Calculated properties

r²SCAN gives La2YRu in Pnma an electric field gradient V<sub>zz</sub> at Ru of 5.68 ×10²¹ V/m², an asymmetry parameter of the electric field gradient at Ru of 0.60, a Ru quadrupolar coupling constant C<sub>Q</sub> (absolute value) of 63.2 MHz and a highest NQR transition frequency for Ru of 17.8 MHz.